Simulation summary

According to DFT-PBE, a 2D sheet of GeSb₂STe₃ (space group R3m) (1-layer) (remark: doubtful: it includes the strain energy of another functional's geometry) has a ΔH_f of -0.10 eV atom⁻¹. At the DFT (r2SCAN) level, a (112̄0)-oriented surface of PdPtF₆ (space group R3̄) (d_slab = 7.9 Å) (remark: doubtful: it includes the strain energy of another functional's geometry) shows a specific surface energy of 0.63 J m-2. At the DFT (LDA) level, HfNbS₄ (space group P2/m) (remark: doubtful: it includes the strain energy of another functional's geometry) shows a ΔH_f of -1.42 eV atom⁻¹. At the PBE+D3(BJ) level, a 2D sheet of Pt₄SeS₇ (space group P3m1) (1-layer) shows a cleavage energy E_cl of 0.58 J m-2. According to DFT-PBE, Fe₁₂SnPbBi₂ (space group P6̄m2) (remark: doubtful: it includes the strain energy of another functional's geometry) has a ΔH_f of 0.25 eV atom⁻¹. Measurements on CuInSe2 (I-42d) find a formation enthalpy of -200 kJ/mol. According to revPBE+D3, chalcopyrite copper indium diselenide (space group I4̄2d) (remark: doubtful: it includes the strain energy of another functional's geometry) has a ΔH_f of -0.49 eV atom⁻¹. At the HSE06@PBE level, the (100) surface of In2AlAs3 (space group I-4m2) (10.5 Å film) shows a theoretical band gap of 1.41 eV. At the DFT (r2SCAN) level, Ti₃Ta₃Ru₄Cu₂ (space group P3̄m1) shows a near-Fermi-level density of states (DOS, window half-width ≈ 0.4 eV) of 0.511 states/eV per atom. According to DFT (r2SCAN), the (11-20) surface of ScAlN2 (space group P3m1) (6.7 Å film) has an ionization potential (IP) of 4.47 eV. At the PET-OMAD-S (machine-learned potential) level, a (100)-oriented surface of ZrTiSi₂ (space group Pmn2₁) (d_slab = 7.5 Å) shows a specific surface energy of 2.04 J m-2. According to DFT-PBE, the (110) surface of NbFeSb (space group F-43m) (4.2 Å film) (remark: doubtful) has an E_vac − E_F of 4.16 eV. At the DFT-PBE level, a (010)-oriented surface of W₃Ge₂Si₄ (space group C2/m) (d_slab = 4.6 Å) (remark: doubtful: it includes the strain energy of another functional's geometry) shows a specific surface energy of 1.94 J m-2. At the DFT (LDA) level, Mn6Ni16Ge7 (space group Fm-3m) (remark: doubtful: the average over energy may be far from the value at the Fermi level itself, and can even change the other way) shows a spin polarization P close to the Fermi level of -11.59 %. According to PET-MAD-S 1.6+D3(BJ) (machine-learned potential), GaAlSe₃ (space group Cm) has a ΔH_f of -0.76 eV atom⁻¹. According to MACE-MPA-0 (machine-learned potential), WMoB₂ (space group I4̄m2) has a volume of 10.5 Å3/atom. According to DFT-PBEsol, the (10-10) surface of wurtzite AlP (space group P63mc) (10.0 Å film) has an electron affinity χ of 3.98 eV.